Computed values

compound  symmetry  case  theory  result  measured
monoclinic In2AlP2As  Cm, No. 8  -  HSE06  lattice parameter along the a axis 13.64 Å; b 4.108 Å; cell length c 5.819 Å  -
tetragonal Ir2Rh9Pt  P4/mmm, No. 123  -  r²SCAN  lattice parameter along the a axis 3.815 Å; cell length c 11.47 Å  -
zinc-blende CdS  F-43m, No. 216  -  r²SCAN  lattice parameter along the a axis 5.878 Å  a = 5.818 Å (β (cubic))
tetragonal Sc4SiS3  I4/mmm, No. 139  -  r²SCAN  lattice parameter along the a axis 5.276 Å; cell length c 10.59 Å  -
trigonal FrLi3S2  P-3m1, No. 164  -  HSE06  lattice parameter along the a axis 5.915 Å; cell length c 6.740 Å; density 2.504 g/cc; avg. NN distance rNN 2.507 Å; mean nearest-neighbour (NN) distance of lithium for a coordination number of 2 2.223 Å  -
hexagonal WN  P-6m2, No. 187  B(N) defect, 12.5% B doping  r²SCAN  lattice parameter along the a axis 2.879 Å; cell length c 2.865 Å; mean dopant-site bond length (CN = 6) 2.195 Å; volume change per atom 0.988 %  -
triclinic Ga5BAs6  P1, No. 1  Si(B) defect, site fraction 1/4  r²SCAN  lattice parameter along the a axis 3.954 Å; b 6.804 Å; cell length c 10.37 Å; mean dopant-site bond length (CN = 4) 2.469 Å; volume change per atom 1.810 %  -
orthorhombic InGa4AlP6  Pmm2, No. 25  Sn(Ga) defect (site 2 of 4), site fraction 1/8  r²SCAN  lattice parameter along the a axis 3.940 Å; b 3.933 Å; cell length c 16.75 Å; mean dopant-site bond length (CN = 4) 2.540 Å; volume change per atom 2.228 %  -
tetragonal Hg2SiS4  I-4, No. 82  Bi(Hg) defect (site 2 of 2), site fraction 1/10  r²SCAN  lattice parameter along the a axis 5.544 Å; cell length c 10.91 Å; mean dopant-site bond length (CN = 4) 2.722 Å; volume change per atom 2.793 %  -
tetragonal La5Ag2Sb  I4/mcm, No. 140  Li(Ag) defect, site fraction 1/8  r²SCAN  lattice parameter along the a axis 8.607 Å; cell length c 13.47 Å; mean dopant-site bond length (CN = 9) 3.305 Å; volume change per atom 0.036 %  -
tetragonal MnNi6Ga  P4/mmm, No. 123  Fe(Mn) defect, site fraction 1/4  GGA-PBEsol  lattice parameter along the a axis 3.522 Å; cell length c 6.986 Å; mean dopant-site bond length (CN = 12) 2.465 Å; volume change per atom -0.155 %  -
cubic IrCu7  Fm-3m, No. 225  -  r²SCAN  lattice parameter along the a axis 7.248 Å  -
orthorhombic Sr2Au3Zn4Al  C222, No. 21  Hg(Au) defect (5-fold site), site fraction 1/9  GGA-PBEsol  lattice parameter along the a axis 5.989 Å; b 6.037 Å; cell length c 11.35 Å; mean dopant-site bond length (CN = 5) 2.702 Å; volume change per atom 0.802 %  -
triclinic Ti2Ta2C3  P-1, No. 2  Sc(Ta) defect, site fraction 1/8  r²SCAN  lattice parameter along the a axis 3.132 Å; b 5.333 Å; cell length c 5.434 Å; mean dopant-site bond length (CN = 5) 2.263 Å; volume change per atom 0.883 %  -
α-Ti3AlC2  -  Au(Al) defect, 25% Au doping  r²SCAN  lattice parameter along the a axis 3.070 Å; cell length c 18.62 Å; mean dopant-site bond length (CN = 12) 2.973 Å; volume change per atom -0.016 %  -
hexagonal Au13In3  P-6m2, No. 187  Cd(In) defect (site 1 of 2), site fraction 1/6  r²SCAN  lattice parameter along the a axis 5.899 Å; cell length c 9.632 Å; mean dopant-site bond length (CN = 12) 2.947 Å; volume change per atom -0.241 %  -